An In atom (neighbours O at 2.14, 2.14, 2.15, 2.17, 2.21 and 2.44 Å; nearest metal Ga at 3.18 Å; 2.62 Å from the defect) at interstitial H (charge +1; as a hydroxyl; nearest metals In at 2.5 Å, In at 2.6 Å, In at 2.8 Å, Ga at 2.8 Å and In at 3.1 Å) in amorphous In-Ga oxide (In:Ga = 2:1) was studied in HSE06 on r2SCAN geometries (remark: such values missed their lab check, which had only other elements; a learned potential made the glass), where its quadrupole coupling C_Q of ¹¹⁵In equals 139 MHz and its field-gradient asymmetry η equals 0.36.